* HfGeO4 (I41/a), +1.2% uniaxial strain along [100]: GGA-PBEsol lowest optical phonon at the zone centre (negative if imaginary) 138.1 cm⁻¹, mean electronic relative permittivity 4.770, long-wavelength refractive index (mean over directions) 2.184
* ordered Cs0.5Na0.5MgAs (#99): GGA-PBEsol lowest optical phonon at the zone centre (negative if imaginary) 60.44 cm⁻¹
* RhMnHf2 (#123): GGA-PBEsol lowest optical phonon at the zone centre (negative if imaginary) 83.92 cm⁻¹
* ordered Cd0.8Mg0.2S0.8Se0.2 (#160): GGA-PBEsol lowest optical phonon at the zone centre (negative if imaginary) 28.22 cm⁻¹
* HfGe2 (#63), -1.5% equibiaxial strain in (010): GGA-PBEsol lowest optical phonon at the zone centre (negative if imaginary) 82.65 cm⁻¹
* Pd2ScY (#225): PET-OMat-S (machine-learned potential) lowest optical phonon at the zone centre (negative if imaginary) 63.92 cm⁻¹
* chalcopyrite CuInS2 (I-42d), +3% biaxial strain in the (001) plane, other dimensions held: SOGGA lowest optical phonon at the zone centre (negative if imaginary) 73.69 cm⁻¹
* Al2PtHf6 (#189), -1% equibiaxial strain in (11-20): SevenNet-0 (machine-learned potential) lowest optical phonon at the zone centre (negative if imaginary) 48.46 cm⁻¹
* AlIn2Sc3N6 (#38): GGA-PBEsol lowest optical phonon at the zone centre (negative if imaginary) -136.2 cm⁻¹
* alpha-Li2O, -0.5% uniaxial deformation along [001]: GGA-PBEsol lowest optical phonon at the zone centre (negative if imaginary) 454.1 cm⁻¹, mean lattice thermal conductivity at 300 K 21.37 W/(m K), lattice thermal conductivity across the c axis at 300 K 21.54 W/(m K), lattice thermal conductivity along the c axis at 300 K 21.03 W/(m K), mean lattice thermal conductivity at 300 K with a single isotope of each element 22.11 W/(m K)
* ordered Ga0.75Al0.25As0.5Sb0.5 (#160), -1% uniaxial deformation along [1-100]: GAM lowest optical phonon at the zone centre (negative if imaginary) 42.92 cm⁻¹
* NbPt2 (I4/mmm): r²SCAN lowest optical phonon at the zone centre (negative if imaginary) 107.5 cm⁻¹
* ZrS2 (Pca21): r²SCAN lowest optical phonon at the zone centre (negative if imaginary) 92.02 cm⁻¹
* ordered AlP0.25As0.75 (#160): GGA-PBEsol lowest optical phonon at the zone centre (negative if imaginary) 58.74 cm⁻¹, mean electronic relative permittivity 9.222, mean lattice thermal conductivity at 300 K 44.28 W/(m K), lattice thermal conductivity across the c axis at 300 K 48.52 W/(m K), mean lattice thermal conductivity at 300 K with a single isotope of each element 44.28 W/(m K), long-wavelength refractive index (mean over directions) 3.037
* AuNbTi (#129), pressure: 8 GPa: GGA-PBEsol lowest optical phonon at the zone centre (negative if imaginary) 86.39 cm⁻¹
* GaAlSrGe2 (#119): PET-MAD-S 1.6 (machine-learned potential) (remark: doubtful: it relaxed to a cell whose proportions differ from the given one's by over 8%) lowest optical phonon at the zone centre (negative if imaginary) 74.45 cm⁻¹
* Al6Zn2Au (#189): HSE lowest optical phonon at the zone centre (negative if imaginary) 80.34 cm⁻¹
* TiSiO4 (#88): PBEsol+SOC lowest optical phonon at the zone centre (negative if imaginary) 223.0 cm⁻¹
* AlLiSiSe4 (#82): r²SCAN lowest optical phonon at the zone centre (negative if imaginary) 78.90 cm⁻¹
* ordered Sr0.75Ca0.25Br2 (#139), +3% uniaxial deformation along [001]: PET-MAD-S 1.6 (machine-learned potential) lowest optical phonon at the zone centre (negative if imaginary) -26.38 cm⁻¹
* alpha-MoB: MACE-MPA-0 (machine-learned potential) lowest optical phonon at the zone centre (negative if imaginary) 144.6 cm⁻¹
* ordered Zr1.5Ti0.5PSe2 (#6): r²SCAN+D3(BJ) lowest optical phonon at the zone centre (negative if imaginary) 90.08 cm⁻¹
* Cd2HfSnO6 (R3), -1.5% biaxial strain in the (0001) plane: GGA-PBEsol lowest optical phonon at the zone centre (negative if imaginary) 84.13 cm⁻¹, mean electronic relative permittivity 4.923, long-wavelength refractive index (mean over directions) 2.219, birefringence (extraordinary less ordinary index) -0.037
* PbSi5C4Ge2 (#156): GGA-PBEsol lowest optical phonon at the zone centre (negative if imaginary) 27.06 cm⁻¹